monoclinic LuY3O8 (space group Cm, No. 8) by HSE06 (remark: doubtful: it includes the strain energy of another functional's geometry) → energy of mixing from YO2 and LuO2 in the C2/m structure 0.558 meV/atom